r²SCAN run on Al3KFr2F12 [R-3m, #166] finished: hole mass (in the ab plane) = 12 m_e, hole mass (along c) = 32 m_e
r²SCAN run on K2RbCsSb2O5 [Cm, #8] finished: hole mass (at 4° from [10−1]) = 2.3 m_e, hole mass (at 11° from [101]) = 4.4 m_e, hole mass (along b) = 10 m_e
r²SCAN+U run on V3K2CsF12 [P-1, #2] finished: hole mass (at 2° from [111]) = 24 m_e
r²SCAN+rVV10 run on Ra2TeS [R-3m] finished: hole mass (in the ab plane) = 0.87 m_e, hole mass (along c) = 1.5 m_e
r²SCAN+rVV10 run on UBi2Rb3Te6 [C2/m, #12] finished: hole mass (along b) = 21 m_e, hole mass (along a) = 33 m_e
r²SCAN run on GaSrH4I [C2/m, #12] finished: hole mass (at 13° from a) = 2.1 m_e, hole mass (along b) = 3.8 m_e, hole mass (at 13° from the normal to the ab plane) = 14 m_e
r²SCAN+rVV10 run on Sn2(SO4)F2·H2O [P2_1/c, #14] finished: hole mass (at 21° from c) = 2.9 m_e, hole mass (along b) = 3.3 m_e, hole mass (at 21° from the normal to the bc plane) = 5.3 m_e
r²SCAN+U run on WVMg2O6 [P1, #1] finished: hole mass (at 20° from the normal to the ab plane) = 1.5 m_e, hole mass (at 22° from [1−11]) = 4.4 m_e, hole mass (at 11° from b) = 5.9 m_e
r²SCAN run on Nb2ZnSr6O12 [C2/m, #12] finished: hole mass (along b) = 2.5 m_e, hole mass (at 21° from [10−1]) = 2.8 m_e, hole mass (at 27° from [101]) = 5.0 m_e
r²SCAN+U run on Cr3Tl2NaF12 [C2/m, #12] finished: hole mass (along b) = 17 m_e, hole mass (at 2° from c) = 18 m_e
r²SCAN run on niocalite (NbCa7Si4O17F) finished: hole mass (at 4° from a) = 2.1 m_e, hole mass (at 4° from the normal to the ab plane) = 27 m_e
r²SCAN run on HP2-SiS2 [P21/c] finished: hole mass (along b) = 2.9 m_e, hole mass (at 18° from c) = 3.3 m_e, hole mass (at 18° from the normal to the bc plane) = 11 m_e
r²SCAN+rVV10 run on CeH2Cl6 [C2/c] finished: hole mass (along b) = 5.9 m_e, hole mass (at 4° from the normal to the bc plane) = 10 m_e, hole mass (at 4° from c) = 11 m_e
r²SCAN run on TaPrNaKO5 [P4/nmm, #129] finished: hole mass (in the ab plane) = 1.3 m_e
r²SCAN+rVV10 run on C11H9Cl2N3O [P-1, #2] finished: hole mass (at 15° from the normal to the ab plane) = 4.2 m_e, hole mass (at 21° from the normal to the ac plane) = 9.4 m_e, hole mass (at 4° from a) = 37 m_e
r²SCAN+U run on NiAl2O4 [Cm] finished: hole mass (along b) = 16 m_e, hole mass (along a) = 43 m_e
r²SCAN+rVV10 run on TlCsSe4 [Cm, #8] finished: hole mass (along b) = 0.73 m_e, hole mass (at 18° from c) = 1.2 m_e, hole mass (at 18° from the normal to the bc plane) = 2.4 m_e
r²SCAN+U run on Cr2CdNdO8 [I-4m2, #119] finished: hole mass (in the ab plane) = 22 m_e, hole mass (along c) = 24 m_e
r²SCAN run on CrCdO4 [C2/m, #12] finished: hole mass (at 16° from [10−1]) = 3.7 m_e, hole mass (along b) = 4.1 m_e, hole mass (at 6° from [101]) = 6.3 m_e
r²SCAN+rVV10 run on C6H4BrNO2 [P2_1/c, #14] finished: hole mass (along a) = 1.8 m_e, hole mass (along b) = 3.1 m_e, hole mass (normal to the ab plane) = 12 m_e
r²SCAN run on Sr2PaS5H [Cmc2_1, #36] finished: hole mass (along a) = 1.4 m_e, hole mass (along c) = 3.9 m_e, hole mass (along b) = 14 m_e
r²SCAN+U run on Ni12La18O41 [Cm, #8] finished: hole mass (at 6° from [101]) = 1.1 m_e, hole mass (at 20° from [10−1]) = 8.9 m_e
r²SCAN run on Zn3MgO4 [Cm, #8] finished: hole mass (along b) = 1.4 m_e, hole mass (at 4° from c) = 2.0 m_e, hole mass (at 4° from the normal to the bc plane) = 4.6 m_e
r²SCAN+rVV10 run on LuCsS2 [R-3m, #166] finished: hole mass (in the ab plane) = 0.61 m_e, hole mass (along c) = 5.0 m_e
r²SCAN+rVV10 run on HoNdCl3 [C2/m, #12] finished: hole mass (along b) = 1.2 m_e, hole mass (along a) = 1.7 m_e, hole mass (normal to the ab plane) = 50 m_e
r²SCAN run on PaK3O4 [P2/c, #13] finished: hole mass (at 7° from [101]) = 5.6 m_e, hole mass (along b) = 10 m_e, hole mass (at 4° from [10−1]) = 16 m_e
r²SCAN run on Sn2Sr3O7 [Cmcm, #63] finished: hole mass (along b) = 3.2 m_e, hole mass (along c) = 5.9 m_e, hole mass (along a) = 30 m_e
r²SCAN+rVV10 run on SnNTe [P2_1/c, #14] finished: hole mass (along b) = 0.059 m_e, hole mass (along c) = 0.062 m_e, hole mass (normal to the bc plane) = 8.1 m_e
r²SCAN+rVV10 run on WO2IBr [Cc, #9] finished: hole mass (along c) = 0.57 m_e, hole mass (normal to the bc plane) = 1.4 m_e, hole mass (along b) = 6.6 m_e
r²SCAN run on CaSr3Ge2 [Ibam, #72] finished: hole mass (along c) = 0.44 m_e, hole mass (along a) = 0.61 m_e, hole mass (along b) = 2.5 m_e
r²SCAN+rVV10 run on Bi3Ba6Sb [P2_1/c, #14] finished: hole mass (at 13° from a) = 2.6 m_e, hole mass (along b) = 3.8 m_e, hole mass (at 13° from the normal to the ab plane) = 6.6 m_e
r²SCAN run on PdBiTeO6 [P-31c, #163] finished: hole mass (in the ab plane) = 4.3 m_e, hole mass (along c) = 22 m_e